Pt₂Ga₂Te₅ in C2/m by r²SCAN+rVV10 -> net magnetization 0.00 μB/atom
Nb₂InSn in C2/m by r²SCAN -> net magnetization 0.00 μB/atom
Ga2SnO3 in P-3m1 by r²SCAN+rVV10 -> net magnetization 0.00 μB/atom
Be₇Si₂O₁₁ in Pna2₁ by r²SCAN -> net magnetization 0.00 μB/atom
TiTaFe₆ in P6̄m2 by r²SCAN -> net magnetization 1.50 μB/atom
Hf2MnIr in Fm-3m by r²SCAN -> net magnetization 0.00 μB/atom
Mg2Sc2Ti5V6N15 in C2/m by r²SCAN -> net magnetization 0.00 μB/atom
MnB₂O₄ in Pbcn by r²SCAN+U+rVV10 -> net magnetization 0.00 μB/atom
InTa₂N₂ in Amm2 by r²SCAN -> net magnetization 0.00 μB/atom
Ca₂TaTe₄ in Pbam by r²SCAN -> net magnetization 0.00 μB/atom
Ba₂YBiO₆ in C2/m by r²SCAN+rVV10 -> net magnetization 0.00 μB/atom
Bi2NiMnO6 in C2/c by r²SCAN+U -> net magnetization 0.50 μB/atom [observed: Bi2NiMnO6 (C2): saturation moment per atom = 0.4 μB (bulk)]
Ba₂Au(PO₄)₂ in C2/m by r²SCAN -> net magnetization 0.00 μB/atom
CaMn₂Co₅ in P3̄m1 by r²SCAN (remark: the magnetic order is undecided) -> net magnetization 0.00 μB/atom
NbCo2 in C2/m by r²SCAN+rVV10 -> net magnetization 0.00 μB/atom
Zn₄InP₅ in Pnma by r²SCAN+rVV10 -> net magnetization 0.00 μB/atom